Computed values

With TASK, we obtain for rhombohedral Bi2BaO4 in R-3m a hole eff. mass (directional harmonic avg.) of 1.218 m_0.
With r²SCAN, we obtain for orthorhombic Bi2GeO5 in Cmc2_1 (-3.6% uniaxial strain along [010], other dimensions held) (remark: doubtful) a hole eff. mass (directional harmonic avg.) of 1.497 m_0.
With GLLB-SC, we obtain for baddeleyite-type titania (+3% uniaxial strain along [010], other dimensions held) a hole eff. mass (directional harmonic avg.) of 1.238 m_0. As measured, unstrained TiO2 (anatase, I41/amd) has a hole mass of 0.8 m_e.
With PBEsol, we obtain for orthorhombic Ga2AlN3 in Cmc2_1 (-4.5% uniaxial strain along [001], other dimensions held) a hole eff. mass (directional harmonic avg.) of 0.556 m_0, an E_strained − E_unstrained of 27.81 meV per atom and an axial stress under uniaxial loading (tensile positive) of -17.81 GPa.